DFT results

amorphous InGaZnO4 of low density (5.53 g/cm³), H atom (neighbours In at 2.11 Å (which has 5 O); nearest O at 1.98 and 2.65 Å) at interstitial H (charge 0; as H on metal; nearest metals In at 2.1 Å, In at 2.7 Å, In at 2.8 Å, Zn at 3.0 Å and In at 3.4 Å) by LAK on r2SCAN geometries (remark: a learned potential made the glass; this form is never the stable one in HSE06) => ¹H Fermi contact hyperfine coupling 974 MHz, A_min(¹H) (hyperfine principal value of smallest magnitude) 969 MHz, A_mid(¹H) (hyperfine principal value of intermediate magnitude) 974 MHz, principal ¹H hyperfine coupling constant of greatest magnitude 979 MHz